Simulation summary

low-density a-InGaZnO<sub>4</sub> model with ρ = 5.24 g·cm⁻³, Zn atom (bonded to 4 O at 1.96 to 2.12 Å), quenched structure 6, no defects by LAK on r²SCAN geometries (remark: such values missed their lab check; a learned potential made the glass) → ⁶⁷Zn quadrupolar coupling constant C_Q 10.6 MHz